1. Co₂WGe₂ [Fmmm]: WC calculated band gap 0.0 eV
2. Na₂Li₂CaBi₂ [R-3m], (11-20) slab, 7.4 Å film: HSE06 electron affinity 3.1 eV
3. MnTiF₆ [Fm-3m], neutral Mn vacancy (VMn), 32-atom cell, from the pure elements: r2SCAN+rVV10 defect formation energy 7.0 eV
4. Pd₅NiGeSi₂ [Amm2], (010) slab, 22.5 Å film: r2SCAN calculated band gap 0.0 eV
5. barite-type TlO₄Cl: HSE06 calculated smallest direct gap 6.451 eV
6. TiTa₆W [Pm-3], Mo at the W position (MoW), 1 in 4: HSE06 density of states within about 0.4 eV of the Fermi level 0.649 states/eV per atom
7. HfNbCoSi₂ [C2/m]: HSE06 (remark: doubtful: it includes the strain energy of another functional's geometry) energy of formation -0.7 eV per atom
8. GaAlB2N4 [P3m1], Pb substituting for Ga (site 2 of 2), 12.5% Pb: r2SCAN lattice constant a 2.872 Å, lattice constant c 19.15 Å, mean distance from the doped site to its 4 nearest neighbours 2.134 Å, change in volume per atom 1.988 %